Computed values

| Formula | Case | Functional | Remark | Result |
|---|---|---|---|---|
| gaseous AlHCl2 | name: dichlorohydridoaluminium | binary-encounter-Bethe (BEB) theory on G0W0 levels//ωB97X-D3(BJ) | not checked against measurements | total ionization cross section at an incident electron energy of 15 eV 1.23 Å²; total ionization cross section at an incident electron energy of 20 eV 3.88 Å²; total ionization cross section at an incident electron energy of 30 eV 7.21 Å²; total ionization cross section at an incident electron energy of 50 eV 9.59 Å²; total ionization cross section at an incident electron energy of 70 eV 9.86 Å²; total ionization cross section at an incident electron energy of 100 eV 9.31 Å² |
| gaseous AlFCl2 | name: dichlorofluoroaluminium | binary-encounter-Bethe (BEB) theory on G0W0 levels//ωB97X-D3(BJ) | not checked against measurements | total ionization cross section at an incident electron energy of 15 eV 0.775 Å²; total ionization cross section at an incident electron energy of 20 eV 3.08 Å²; total ionization cross section at an incident electron energy of 30 eV 6.35 Å²; total ionization cross section at an incident electron energy of 50 eV 9.11 Å²; total ionization cross section at an incident electron energy of 70 eV 9.74 Å²; total ionization cross section at an incident electron energy of 100 eV 9.53 Å² |
| gaseous RhF5 | name: rhodium pentafluoride | binary-encounter-Bethe (BEB) theory on G0W0 levels//ωB97X-D3(BJ) | not checked against measurements | total ionization cross section at an incident electron energy of 15 eV 0.0979 Å²; total ionization cross section at an incident electron energy of 20 eV 1.47 Å²; total ionization cross section at an incident electron energy of 30 eV 4.69 Å²; total ionization cross section at an incident electron energy of 50 eV 8.19 Å²; total ionization cross section at an incident electron energy of 70 eV 9.70 Å²; total ionization cross section at an incident electron energy of 100 eV 10.5 Å² |
| gaseous FeF3 | name: iron trifluoride | binary-encounter-Bethe (BEB) theory on Hartree-Fock orbitals with an ωB97M-V threshold | not checked against measurements | total ionization cross section at an incident electron energy of 15 eV 0.0432 Å²; total ionization cross section at an incident electron energy of 20 eV 0.544 Å² |